At the HSE12s level, a (001) film of Ru6Ti5As (around 13 Å in thickness, indices relative to the ordered structure's axes, outermost Ti exchanged for Hf) shows a workfunction of 4.42 eV. According to HSE06, a (110) film of La5AgZn4 (about 8 Å thick) has a workfunction of 3.11 eV.